DFT results

CaRu2Ge2 (space group I4/mmm) was studied in MACE-MPA-0 (machine-learned potential), where its lowest zone-center optical phonon frequency (negative if imaginary) equals 106.5 1/cm.

Within LDA+U, Mg3Zn2Se5 (space group I-4m2) (+2% uniaxial strain along [110]) is found to have a V/N of 23.6 Å³ per atom.